## h-ZrRuP
DFT (r2SCAN) results
formation energy: -1.20 eV atom⁻¹

## potassium samarium bromide K3SmBr6 (R3)
r2SCAN+rVV10 results
formation energy: -2.04 eV atom⁻¹